DFT results

Crystal, Symmetry, Case, Functional, Remark, Result
WTa2N3, P3, (0001) plane strained biaxially by -3%, PBEsol, -, mean density of states in a window of roughly ±0.4 eV centred on E_F 0.401 states/eV per atom; E(ε) − E(0) 41.61 meV atom⁻¹; average in-plane stress (σ_xx + σ_yy)/2 (tensile > 0) -20.22 GPa
Mo3CrV8, C2/m, -, LDA, -, mean density of states in a window of roughly ±0.4 eV centred on E_F 1.146 states/eV per atom
Ni2Ir4W5Mo, Cm, -, r²SCAN, -, mean density of states in a window of roughly ±0.4 eV centred on E_F 0.714 states/eV per atom
Bi2InTe4, Pbam, -, r²SCAN, doubtful: it relaxed to a cell whose proportions differ from the given one's by over 8%, mean density of states in a window of roughly ±0.4 eV centred on E_F 0.401 states/eV per atom
Rh2ZnNiBi8, I4/mmm, -, HSE03, -, mean density of states in a window of roughly ±0.4 eV centred on E_F 0.313 states/eV per atom
Zr3Ge4, Cmcm, "+2% biaxial strain in the (100) plane, other dimensions held", PBEsol, -, mean density of states in a window of roughly ±0.4 eV centred on E_F 0.431 states/eV per atom; E(ε) − E(0) 12.31 meV atom⁻¹; average in-plane stress (σ_xx + σ_yy)/2 (tensile > 0) 5.120 GPa
4H(b)-TaSe2, -, (10-10) plane strained biaxially by +1.2%, TM, -, mean density of states in a window of roughly ±0.4 eV centred on E_F 0.552 states/eV per atom
Co6IrCu2Ru6, Cm, +0.8% uniaxial deformation along [001], HSE06, not the ground state, mean density of states in a window of roughly ±0.4 eV centred on E_F 0.488 states/eV per atom; spin polarization near E_F -19.25 %; maximum atom-resolved spin moment 2.337 μB
InY3N2, P63/mmc, -, revTPSS, -, mean density of states in a window of roughly ±0.4 eV centred on E_F 0.384 states/eV per atom
In2Cu9Ge, I4/mmm, "ordered, space group I4/mmm, 67% unlike pairs", PBEsol, doubtful, mean density of states in a window of roughly ±0.4 eV centred on E_F 0.282 states/eV per atom; total energy with respect to the P4/mmm-ordered phase 9.342 meV atom⁻¹
SnSc3C2, P63/mmc, -, r²SCAN, -, mean density of states in a window of roughly ±0.4 eV centred on E_F 0.567 states/eV per atom
MnPdLaGe2, I-4m2, 120° spiral spin structure, WC, -, mean density of states in a window of roughly ±0.4 eV centred on E_F 0.545 states/eV per atom; maximum atom-resolved spin moment 3.168 μB
Al2Au5, C2/c, -, MGGAC, -, mean density of states in a window of roughly ±0.4 eV centred on E_F 0.261 states/eV per atom
Ni2MnNb, I4/mmm, 120° spiral spin structure, LDA, -, mean density of states in a window of roughly ±0.4 eV centred on E_F 1.079 states/eV per atom; maximum atom-resolved spin moment 1.388 μB; energy relative to the solution from a ferromagnetic initial guess 105.6 meV per Mn atom
HfZrTi6N8, Fmmm, -, mBEEF, -, mean density of states in a window of roughly ±0.4 eV centred on E_F 0.399 states/eV per atom
Ru5Pt2Si2Ge2, P3m1, at 15 GPa, SCAN, -, mean density of states in a window of roughly ±0.4 eV centred on E_F 0.658 states/eV per atom